Crystal, System, Method, Remark, ⁶⁷Zn quadrupole coupling C_Q (eQV_zz/h) [MHz], EFG asymmetry parameter η
low-density amorphous structure of InGaZnO4 at 5.24 grams per cubic centimetre, "Zn atom (bonded to 4 O; 3.09 Å from the defect) at an O vacancy holding one H (charge +1; as H on metal; the missing O was bonded to 2 Ga and 1 Zn; nearest metals Ga at 1.8 Å, Zn at 2.0 Å, Ga at 2.7 Å, Zn at 3.1 Å and Zn at 3.6 Å)", r2SCAN, such values missed their lab check; a learned potential made the glass, 39.2, 0.59